DFT results

Within transition-state theory on rev-vdW-DF2//r2SCAN+rVV10 (no better than guessing on published processes), the initial uptake of (ethylcyclopentadienyl)(pyrrolyl)ruthenium with no inhibitor on clean (001) surface of C54-phase TiSi₂ compared with an amorphous SiO₂ surface bearing 4.1 OH/nm² (precursor partial pressure 10 Pa) (remark: this method missed its lab check on sticking probabilities; first steps on ideal surfaces, not a film's selectivity; one patch of a glass that a learned potential made; the limits are for a further step that takes 1 s or no time; the slab has a lower form; this approach missed its lab check on selectivity; uptake on SiO2 is rough; uptake on TiSi2(001) may be too high) is found to have a lower limit of log10 of the uptake rate on TiSi₂(001) over that on SiO₂ at 150 °C of 0.0 and an upper estimate of the log10 relative uptake rate, TiSi₂ (001) versus SiO₂, at 150 °C of 6.9.